1. monoclinic Ge₃VO₇(OH) (space group Pm, No. 6): DFT-r2SCAN formation energy per atom -1.84 eV/atom
2. orthorhombic Th₃ON₃Br (space group Cmcm, No. 63): r²SCAN+rVV10 formation energy per atom -2.46 eV/atom